compound	symmetry	theory	remark	maximum zone-center phonon frequency (no LO-TO splitting) [cm-1]
tetragonal In-Co-Ni compound In2CoNi9	#123	MACE-MPA-0 (machine-learned potential)	without LO-TO splitting	251
rhombohedral YFeO3 (yttrium iron oxide)	#167	PET-OMat-S (machine-learned potential)	without LO-TO splitting	634